GAM predicts that monoclinic MgAsTe2Br in #12 has a formation energy of -0.38 eV atom⁻¹. HSE gives Ir4Ni5 in I4/mmm a formation energy of 0.15 eV atom⁻¹. MACE-MPA-0 (machine-learned potential) gives orthorhombic CuPt2NiAl4 in #47 (remark: doubtful: it relaxed to a cell whose proportions differ from the given one's by over 8%) a formation energy of -0.69 eV atom⁻¹. WC predicts that monoclinic Ag4Cu5 in #12 (remark: doubtful: it includes the strain energy of another functional's geometry) has a formation energy of 0.07 eV atom⁻¹.